{"formula": "gaseous Ti(OMe)4(NHMe2)⁻", "case": "doublet, anion of: (dimethylamine)tetramethoxotitanium", "xc": "ωB97X-D3(BJ)", "distance from the Ti centre to the nearest ligand O atom [Å]": 1.941, "center-to-ligand d_max(Ti–O) [Å]": 1.956, "r(Ti-N) [Å]": 2.341, "smallest N–Ti–O valence angle [degrees]": 81, "widest N–Ti–O angle [degrees]": 179, "O-Ti-O bond angle (min.) [degrees]": 97}